Computed values

| Compound | Space group | Functional | Mean distance from the Na site to its 15 nearest neighbours [Å] |
|---|---|---|---|
| Cs₃NaAu₂AsP | Pm | r2SCAN | 3.972 |